First-principles data

crystal & functional & remark & result \\
\hline
tantalum disulfide (0001) (P6$_{3}$/mmc)/titanium disilicide (001) (Fddd), lattice match 4 & r²SCAN+rVV10 & - & ideal work of separation (W$_{sep}$) 1.64 J/m2; shortest nearest-neighbour distance across the interface 2.34 Å; ΔΦ (TaS$_{2}$ relative to TiSi$_{2}$) 2.39 eV \\
Sr$_{3}$Ti$_{2}$O$_{7}$(001) (I4/mmm)/magnesium oxide (100) (Fm$\bar{3}$m) & r²SCAN+rVV10 & - & ideal work of separation (W$_{sep}$) 0.565 J/m2; shortest nearest-neighbour distance across the interface 2.19 Å; interface dipole Δ -0.989 eV \\
P63/mmc Ti3Al(0001) on Fm-3m MgO(100), fit 2 & r²SCAN+rVV10 & this method failed a lab check: work of separation & ideal work of separation (W$_{sep}$) 1.10 J/m2 \\
RbLuSe$_{2}$(0001) (R$\bar{3}$m)/Ba$_{2}$HfS$_{4}$(001) (I4/mmm) & r²SCAN+rVV10 & - & ideal work of separation (W$_{sep}$) 0.230 J/m2; shortest nearest-neighbour distance across the interface 3.39 Å; interface dipole Δ -1.49 eV \\
hafnium(10$\bar{1}$0) (P6$_{3}$/mmc)/nickel monosilicide (011) (Pnma) & r²SCAN+rVV10 & - & ideal work of separation (W$_{sep}$) 5.34 J/m2; shortest nearest-neighbour distance across the interface 2.66 Å; ΔΦ (Hf relative to NiSi) -0.751 eV \\
gallium selenide (0001) (P$\bar{6}$m2)/YCuS$_{2}$(001) (Pnma), lattice match 2 & r²SCAN+rVV10 & - & ideal work of separation (W$_{sep}$) 0.293 J/m2; shortest nearest-neighbour distance across the interface 2.45 Å; interface dipole Δ -0.447 eV \\
cadmium selenide (100) (F$\bar{4}$3m)/lead sulfide (100) (Fm$\bar{3}$m), lattice match 2 & r²SCAN+rVV10 & - & ideal work of separation (W$_{sep}$) 0.605 J/m2; shortest nearest-neighbour distance across the interface 2.62 Å; interface dipole Δ 0.608 eV \\
calcium fluoride (111) (Fm$\bar{3}$m)/potassium hexachloropalladate(IV) (111) (Fm$\bar{3}$m) & r²SCAN+rVV10 & - & ideal work of separation (W$_{sep}$) 0.401 J/m2; shortest nearest-neighbour distance across the interface 2.51 Å; interface dipole Δ 0.528 eV \\
potassium fluoride (100) (Fm$\bar{3}$m)/potassium sulfate (001) (Pnma) & r²SCAN+rVV10 & - & ideal work of separation (W$_{sep}$) 0.301 J/m2; shortest nearest-neighbour distance across the interface 2.60 Å; interface dipole Δ 0.177 eV \\
titanium dioxide (110) (P4$_{2}$/mnm)/4H silicon carbide (10$\bar{1}$0) & r²SCAN+rVV10 & - & ideal work of separation (W$_{sep}$) 1.86 J/m2; shortest nearest-neighbour distance across the interface 1.48 Å; interface dipole Δ 0.288 eV \\
magnesium oxide (100) (Fm$\bar{3}$m)/tellurium(10$\bar{1}$0) (P3$_{1}$21) & r²SCAN+rVV10 & - & ideal work of separation (W$_{sep}$) 0.350 J/m2; shortest nearest-neighbour distance across the interface 3.00 Å; interface dipole Δ -0.168 eV \\
Fm-3m Cs2PtCl6(110) on Cmcm CaPtO3(110) & r²SCAN+rVV10 & - & ideal work of separation (W$_{sep}$) 0.987 J/m2; shortest nearest-neighbour distance across the interface 2.07 Å; interface dipole Δ -0.498 eV \\
iridium(110) (Fm$\bar{3}$m)/TaIr$_{3}$(100) (Pm$\bar{3}$m), lattice match 4 & r²SCAN+rVV10 & - & ideal work of separation (W$_{sep}$) 5.93 J/m2; shortest nearest-neighbour distance across the interface 2.42 Å; ΔΦ (Ir relative to TaIr$_{3}$) 0.121 eV \\
PtCoO$_{2}$(01$\bar{1}$2) (R$\bar{3}$m)/aluminum antimonide (110) (F$\bar{4}$3m) & r²SCAN+rVV10 & this method failed a lab check: work of separation & ideal work of separation (W$_{sep}$) 1.79 J/m2 \\
Ca$_{3}$VN$_{3}$(010) (Cmcm)/RuGa$_{2}$(010) (Fddd) & r²SCAN+rVV10 & - & ideal work of separation (W$_{sep}$) 1.38 J/m2; shortest nearest-neighbour distance across the interface 2.04 Å; interface dipole Δ -2.92 eV \\
ruthenium(10$\bar{1}$1) (P6$_{3}$/mmc)/AlGaN$_{2}$(100) (Pmc2$_{1}$) [wurtzite (11-20)] & r²SCAN+rVV10 & this method failed a lab check: work of separation & ideal work of separation (W$_{sep}$) 2.88 J/m2 \\